First-principles data

an intermediate of the gas-phase ligand exchange Ir(CH2CHCHCH2)Cp + AlH3 → IrH(CH2CHCHCH2) + AlH2Cp, singlet, with both the old and the new bonds
functional: PBE0-D3(BJ)//ωB97X-D3(BJ)
remark: not checked against measurements
H_rel (298 K, separated reactants as zero): -104.3 kJ mol⁻¹

the gas-phase dissociative ionization e⁻ + TaClBr → TaCl⁺ + Br + 2 e⁻
functional: ωB97M-V//ωB97X-D3(BJ)
remark: not checked against measurements; a ground state's spin is unsure
thermodynamic energy threshold E_thr at 0 K: 11.77 eV

reactant complex of the gas-phase ligand exchange Mo(CH2CHCH2)Cp(CO)2 + AlH3 → MoHCp(CO)2 + AlH2(CH2CHCH2), spin singlet
functional: ωB97X-D3(BJ)
distance between the Al and C atoms that become bonded in the reaction: 3.93 Å
Mayer bond order of the new Al–C bond made by the reaction: 0.00

peracetic acid oxidation of the Ge–Ge bond of the Ge model cluster GeHF2–GeH3 in water, 3 additional explicit water molecules, 1 M etchant, stepwise oxidation
functional: ωB97M-V/SMD//B3LYP-D4
remark: this method missed its lab check; in ωB97M-V/SMD it lies below a neighboring minimum, so is no barrier from that side
Gibbs free energy of the first transition state (Ge-O bond formation and H transfer) relative to the separated reactants at 25 °C: 31.5 kJ mol⁻¹

otherwise H-covered Si(111), band of the Si-Ge stretch of GeH3 bonded to Si (mixed with the motion of the slab's own bonds; one mode per cell) at the reacting site after the step GeH4(g) → GeH3* + H* (at two neighbouring top atoms (bare Si and bare Si)), 1.2 nm² cell
functional: rev-vdW-DF2
remark: not checked against measurements; the product may have lower forms; less sure, as it couples to atoms that were held
infrared intensity I⊥ (per cell, field perpendicular to the surface plane): 0.1 km/mol

gas-phase dissociative attachment (e + Mo(CO)3(PF3) → PF3 + Mo(CO)3⁻)
functional: B2GP-PLYP-D3(BJ)//ωB97X-D3(BJ)
remark: not checked against measurements
thermodynamic energy threshold E_thr at 0 K: 0.22 eV

monoclinic (P21/c) ZrO2 with C on 12.5% of the cation sites, stress-free, one quasi-random Zr28C4O64 cell
functional: r2SCAN+rVV10
average Born effective charge of C: 2.68 e
average Born effective charge of Zr: 5.15 e
average Born effective charge of O: -2.42 e

Ni(iPr-dad) adsorbed on Ni/Si-terminated NiSi(111), iPr-dad: 1,4-diisopropyl-1,4-diazabutadiene
functional: r2SCAN+rVV10//rev-vdW-DF2
remark: the same calculation in rev-vdW-DF2 missed its lab check
energy of formation from Ni(s), CH4(g), NH3(g) and H2(g): 5.54 eV

the gas-phase reaction SiH3(NiPr2) + NH3 → SiH2(NH2)(NiPr2) + H2
functional: PBE0-D3(BJ)
transition-state imaginary wavenumber (magnitude): 1347 1/cm
RTS(N-H) for bond breaking: 1.209 Å
RTS(Si-H) for bond breaking: 1.894 Å
internuclear distance of the partially formed H-H bond in the activated complex: 1.131 Å
forming Si-N bond length in the transition state: 1.885 Å

fluorinated rutile GeO2(110), with 5.6 terminal F and 5.6 bridging F per nm², etch step *GeF2 + HCl(g) → *GeF2-Cl + H (on 1 O) (HCl splitting its H-Cl bond), at a site with one Ge that starts bonded to O at 1.84, O at 1.84, O at 1.86, O at 1.86, F at 1.92 and F at 1.92 Å, 1.07 nm² cell
functional: r2SCAN+rVV10
remark: other bonds change too; sensitive to the slab's thickness; the product isn't quite the equation's
ZPE correction to ΔE_rxn (product relative to separated reactants): 0.17 eV

gaseous SiHI2, name: diiodosilyl radical
functional: ωB97M-V without VV10//ωB97X-D3(BJ)
dipole moment: 0.66 D

scandium trialuminide (Pm-3m), vacancy-assisted W migration, substitutional on the Al site, paired with V_Al
functional: PBEsol on r2SCAN geometries
remark: not checked against measurements; activation energies built on it missed their lab check
migration barrier in all three dimensions: 2.18 eV
peak energy of the highest impurity–vacancy exchange step, measured from the most strongly bound impurity–vacancy pair: 2.18 eV